{"formula": "gas-phase ion-pair formation e⁻ + Ti(NCO)(NMe2)3 → Ti(NCO)(NMe2)2⁻ + NMe2⁺ (rearranged) + e⁻", "xc": "r2SCAN-D4//ωB97X-D3(BJ)", "remark": "not checked against measurements", "thermochemical threshold E_th(0 K) [eV]": 8.82}
{"formula": "gas-phase ion-pair formation e⁻ + BMe3(NHMe2) → BMe2(NHMe2)⁺ + CH3⁻ + e⁻", "xc": "r2SCAN-D4//ωB97X-D3(BJ)", "remark": "not checked against measurements", "thermochemical threshold E_th(0 K) [eV]": 8.22}
{"formula": "gas-phase dissociative ionization e⁻ + Co(acac)(C4H6) → Co(acac) + 1,3-C4H6⁺ + 2 e⁻", "case": "acac: acetylacetonato, ligand: butadiene", "xc": "B2GP-PLYP-D3(BJ)//ωB97X-D3(BJ)", "remark": "not checked against measurements; spin-contaminated; an electronic state is unsure", "thermochemical threshold E_th(0 K) [eV]": 10.86}
{"formula": "gas-phase dissociative ionization e⁻ + MgCp(SiMe3) → MgCp + SiMe3⁺ + 2 e⁻", "xc": "B2GP-PLYP-D3(BJ)//ωB97X-D3(BJ)", "remark": "not checked against measurements", "thermochemical threshold E_th(0 K) [eV]": 8.61}
{"formula": "F⁺ fragment ion production via e⁻ + WF5(NiPr2) → WF4(NiPr2) + F⁺ + 2e⁻ in the gas phase", "xc": "PBE0-D3(BJ)//ωB97X-D3(BJ)", "remark": "not checked against measurements", "thermochemical threshold E_th(0 K) [eV]": 21.77}
{"formula": "gas-phase dissociative electron attachment e⁻ + Fe(C6H6)(C4H6) → Fe(C6H6)⁻ + 1,3-C4H6", "case": "ligand: butadiene", "xc": "ωB97M-V//ωB97X-D3(BJ)", "remark": "not checked against measurements; the double hybrid and the other functionals disagree; a ground state's spin is unsure; spin-contaminated", "thermochemical threshold E_th(0 K) [eV]": 1.87}
{"formula": "gas-phase dissociative electron attachment e⁻ + Pt(MeCp)Me2(NH2) → Pt(MeCp)Me(NH2)⁻ + CH3", "xc": "B2GP-PLYP-D3(BJ)//ωB97X-D3(BJ)", "remark": "not checked against measurements", "thermochemical threshold E_th(0 K) [eV]": 0.51}
{"formula": "gas-phase ion-pair formation e⁻ + SiH2(NMe2)2 → SiH2(NMe2)⁻ + NMe2⁺ (rearranged) + e⁻", "xc": "ωB97M-V//ωB97X-D3(BJ)", "remark": "not checked against measurements", "thermochemical threshold E_th(0 K) [eV]": 8.58}
{"formula": "gas-phase ion-pair formation e⁻ + YH(NMe2)2 → YH(NMe2)⁻ + NMe2⁺ (rearranged) + e⁻", "xc": "ωB97M-V//ωB97X-D3(BJ)", "remark": "not checked against measurements", "thermochemical threshold E_th(0 K) [eV]": 8.73}
{"formula": "gas-phase ion-pair formation e⁻ + Sn(OH)(iPr-amd) → Sn(iPr-amd)⁺ + OH⁻ + e⁻", "case": "iPr-amd: N,N'-diisopropylacetamidinato", "xc": "r2SCAN-D4//ωB97X-D3(BJ)", "remark": "not checked against measurements", "thermochemical threshold E_th(0 K) [eV]": 7.84}
{"formula": "the gas-phase dissociative ionization e⁻ + MoO2(NMe2) → MoO2 + NMe2⁺ (rearranged) + 2 e⁻", "xc": "PBE0-D3(BJ)//ωB97X-D3(BJ)", "remark": "not checked against measurements", "thermochemical threshold E_th(0 K) [eV]": 9.68}
{"formula": "gas-phase dissociative ionization e⁻ + La(NEtMe)2(OH) → La(NEtMe)(OH)⁺ + NEtMe + 2 e⁻", "xc": "PBE0-D3(BJ)//ωB97X-D3(BJ)", "remark": "not checked against measurements", "thermochemical threshold E_th(0 K) [eV]": 7.88}
{"formula": "the gas-phase dissociative electron attachment e⁻ + ScCl3(OMe2) → ScCl2(OMe2)⁻ (as loosely held pieces) + Cl", "xc": "PBE0-D3(BJ)//ωB97X-D3(BJ)", "remark": "not checked against measurements", "thermochemical threshold E_th(0 K) [eV]": 4.98}
{"formula": "the gas-phase dissociative electron attachment e⁻ + ZrCl3(hmds) → ZrCl3⁻ + hmds", "case": "hmds: bis(trimethylsilyl)amido", "xc": "ωB97M-V//ωB97X-D3(BJ)", "remark": "not checked against measurements; a ground state's spin is unsure", "thermochemical threshold E_th(0 K) [eV]": 3.21}
{"formula": "gas-phase dissociative ionization e⁻ + BMe2(NC4H8) → BMe(NC4H8)⁺ + CH3 + 2 e⁻", "case": "ligand: pyrrolidino", "xc": "PBE0-D3(BJ)//ωB97X-D3(BJ)", "remark": "not checked against measurements", "thermochemical threshold E_th(0 K) [eV]": 9.82}
{"formula": "gas-phase dissociative ionization e⁻ + WCl5(OtBu) → WCl4(OtBu)⁺ + Cl + 2 e⁻", "xc": "PBE0-D3(BJ)//ωB97X-D3(BJ)", "remark": "not checked against measurements", "thermochemical threshold E_th(0 K) [eV]": 10.07}
{"formula": "gas-phase dissociative electron attachment e⁻ + SeMe(OSiMe3) → Se(OSiMe3) + CH3⁻", "xc": "PBE0-D3(BJ)//ωB97X-D3(BJ)", "remark": "not checked against measurements", "thermochemical threshold E_th(0 K) [eV]": 2.61}
{"formula": "gas-phase dissociative ionization of CuCl(py) forming the CuCl⁺ ion and neutral pyridine plus 2 e⁻", "case": "py: pyridine", "xc": "CCSD(T)//ωB97X-D3(BJ)", "remark": "not checked against measurements", "thermochemical threshold E_th(0 K) [eV]": 12.30}
{"formula": "gas-phase ion-pair formation e⁻ + VCp(OH) → V(OH)⁺ + Cp⁻ + e⁻", "xc": "CCSD(T)//ωB97X-D3(BJ)", "remark": "not checked against measurements", "thermochemical threshold E_th(0 K) [eV]": 9.88}
{"formula": "gas-phase dissociative ionization e⁻ + Ti(OMe)4(OMe2) → Ti(OMe)3(OMe2)⁺ + OCH3 + 2 e⁻", "xc": "PBE0-D3(BJ)//ωB97X-D3(BJ)", "remark": "not checked against measurements", "thermochemical threshold E_th(0 K) [eV]": 8.64}
{"formula": "gas-phase dissociative ionization e⁻ + MoO2H(iPr-amd) → MoO2H⁺ (rearranged) + iPr-amd + 2 e⁻", "case": "iPr-amd: N,N'-diisopropylacetamidinato", "xc": "PBE0-D3(BJ)//ωB97X-D3(BJ)", "remark": "not checked against measurements", "thermochemical threshold E_th(0 K) [eV]": 12.53}
{"formula": "gas-phase ion-pair formation e⁻ + Mo(allyl)(CO)2 → Mo(CO)2⁺ + allyl⁻ + e⁻", "xc": "CCSD(T)//ωB97X-D3(BJ)", "remark": "not checked against measurements; some of this molecule's thresholds have a large triples correction; a ground state's spin is unsure", "thermochemical threshold E_th(0 K) [eV]": 9.42}
{"formula": "gas-phase dissociative ionization e⁻ + TaCl3(OiPr)2 → TaCl2(OiPr)2 + Cl⁺ + 2 e⁻", "xc": "ωB97M-V//ωB97X-D3(BJ)", "remark": "not checked against measurements", "thermochemical threshold E_th(0 K) [eV]": 17.14}
{"formula": "gas-phase dissociative ionization e⁻ + ReO2(NMe2) → ReO2 + NMe2⁺ (rearranged) + 2 e⁻", "xc": "PBE0-D3(BJ)//ωB97X-D3(BJ)", "remark": "not checked against measurements", "thermochemical threshold E_th(0 K) [eV]": 10.21}